Computed values

| formula | method | result |
|---|---|---|
| 2Sc–vacancy complex in HfO$_2$ (four-coordinated vacancy site, Δμ(O) = −3 eV) | r²SCAN (Freysoldt) | thermal ionization energy of the first trapped electron 1.45 eV; relaxation energy E$_{rel}$ of the first electron 1.06 eV |
| Y$_2$O$_3$ with a vacant four-coordinated site next to hafnium and magnesium under Δμ(O) = −2 eV conditions | r²SCAN (Freysoldt) | thermal ionization energy of the first trapped electron 2.04 eV; effective Hubbard U of the defect 0.851 eV; binding energy E$_{bind}$ 0.930 eV |
| fourfold vacancy beside two Ti in ZrO2 at Δμ(O) = −2.45 eV | DFT-HSE06 | thermal ionization energy of the first trapped electron 1.95 eV; relaxation energy E$_{rel}$ of the first electron 1.18 eV |